First-principles data

GaB2As3 (Imm2, #44) by PBEsol -> calculated electronic band gap 0.40 eV
Sr2In (I4/mmm, #139) by r²SCAN -> ab-plane ρ × λ 20.55 10⁻¹⁶ Ω m², ρλ along the c-axis 16.60 10⁻¹⁶ Ω m²